| Formula | Space group | System | Theory | Coefficient of linear thermal expansion (CLTE) at 300 K from MD simulations using a DFT-corrected machine-learning potential [10⁻⁶/K] |
|---|---|---|---|---|
| ordered ZrGe₀.₅Si₀.₅Se | No. 115 | temperature: 1200 | PET-MAD corrected by r2SCAN, by classical dynamics at 300 K | 10.9 |